First-principles data

Within DFT (LDA), the (101) face of Sc3Zn2In (P4/mmm) (film thickness 9.5 Å) is found to have a D(E) averaged from about 0.2 eV below to about 0.2 eV above EF of 1.117 states/eV per atom.